First-principles data

Within r2SCAN, Co3Pd5 (P4/mmm) is found to have a formation energy of 0.01 eV/atom.